Computed values

| Crystal | Case | Method | Remark | ΔE_uptake of the ligand [eV] |
|---|---|---|---|---|
| AlF3/α-AlF3(01-12) with one AlF3 unit added | reaction Al* + PEt3(g) → Al(PEt3)* at the added Al atom (originally bonded to 5 F), surface unit cell of 1.92 nm² | RPBE//r²SCAN+rVV10 | not checked against measurements; a state may be metastable | -0.26 |
| F-covered monoclinic ZrO2(-111), 18.0 F atoms/nm² | reaction Zr(C2H5)3* + F* + C2H6(g) → Zr(C2H5)4* + HF(g) at a top Zr atom (originally bonded to 6 F; already out on the surface, 6.4 Å from its lattice site), after surface restructuring, in a cell of 1.33 nm² | rev-vdW-DF2//r²SCAN+rVV10 | not checked against measurements; includes a rearrangement of the surface; the surface has many rebuilt forms, and lower ones may exist; the surface is metastable, as it has a lower form | 2.96 |
| GaF3(01-12) with one added GaF3 unit | reaction GaBr2* + F* + HBr(g) → GaBr3* + HF(g) at the added Ga atom (originally bonded to 6 F), surface unit cell of 2.01 nm² | HSE06-D3(BJ)//r²SCAN+rVV10 | not checked against measurements; a state may be metastable | -0.34 |
| β-ZrF4(-111) | reaction Zr(OCH3)3* + F* + Si(CH3)3(OCH3)(g) → Zr(OCH3)4* + SiF(CH3)3(g) at a top Zr atom (originally bonded to 6 F), 1.80 nm² cell | r²SCAN+rVV10 | not checked against measurements; a state may be metastable | -0.11 |